DFT results

1. In2Ca2SrGe (Cmcm): HSE06 (remark: doubtful: it includes the strain energy of another functional's geometry) formation energy per atom -0.53 eV atom⁻¹
2. ordered HgSe0.25S0.75 (Cm): LDA (remark: doubtful: it includes the strain energy of another functional's geometry) formation energy per atom -0.26 eV atom⁻¹
3. Sn2TaHf2Se10 (C2/m), sheet, 1 layer: MACE-MPA-0 (machine-learned potential) (remark: doubtful: it includes the strain energy of another functional's geometry) formation energy per atom -0.82 eV atom⁻¹
4. Pd3PtMg2 (Cmmm): optB88-vdW (remark: doubtful: it includes the strain energy of another functional's geometry) formation energy per atom -0.52 eV atom⁻¹
5. Ag3Au2 (C2/m): HSE06 (remark: doubtful: it includes the strain energy of another functional's geometry) formation energy per atom -0.05 eV atom⁻¹
6. AuNbTi (P4/nmm): rMS-RPBEl (remark: doubtful: it includes the strain energy of another functional's geometry) formation energy per atom -0.35 eV atom⁻¹
7. Ca2AuO2Br (R-3m): HSE06 formation energy per atom -2.12 eV atom⁻¹
8. NiAgCu2 (R3m): MACE-MPA-0 (machine-learned potential) formation energy per atom 0.15 eV atom⁻¹